Simulation summary

[optB88-vdW//rev-vdW-DF2] reaction Al(dmap)I* → Al(dmap)* + I* on Al/Cu-terminated η2-CuAl(001) (axes b < c < a), dmap: 1-dimethylamino-2-propoxide (remark: this method puts whole depositions too far uphill): reaction energy with each species adsorbed separately = 0.07 eV
[HSE06-D3(BJ)//r²SCAN+rVV10] Ge(111) with every top Ge atom bearing a single H, etch step (*Ge)3Ge(OCH3) + HCl(g) → (*Ge)2GeCl(OCH3) + *GeH (HCl breaking the Ge-Ge back bond), 1.25 nm² cell (remark: not checked against measurements): initial-state adsorption energy E_ads (negative values indicate binding) = -0.47 eV, reaction energy referenced to the separated reactants = 0.24 eV